Calculated properties

| Compound | Case | Method | Remark | Activation energy from the adsorbed state [eV] | Apparent barrier (transition state vs. separated reactants) [eV] |
|---|---|---|---|---|---|
| amorphous WO3 with 4.1 × 10¹⁴ OH/cm² (model of W native oxide) | reaction O-H* + Si(nPr)(OMe)3 → O-Si(nPr)(OMe)2* + MeOH (Si(nPr)(OMe)3 = trimethoxy(propyl)silane), 1.46 nm² supercell | rev-vdW-DF2//r2SCAN+rVV10 | r2SCAN+rVV10 missed its lab check on barriers; a higher saddle may lie on the way; an approximate top, which may be no true saddle; one patch of a glass that a learned potential made | 0.76 | -0.38 |